{"compound": "Mo(CO)6 + bare TiN(111) (Ti-terminated) system", "system": "coverage 1.08 per nm², intact", "method": "r2SCAN+rVV10", "remark": "the slab's magnetism is unchecked; the slab's magnetism is probably much exaggerated", "length of the shortest adsorbate-to-surface Mo-Ti bond [Å]": 2.66, "length of the shortest adsorbate-to-surface O-Ti bond [Å]": 2.04, "length of the shortest adsorbate-to-surface C-Ti bond [Å]": 2.10, "maximum change in Mo–C bond length upon adsorption [Å]": 0.333, "maximum change in C–O bond length upon adsorption [Å]": 0.265}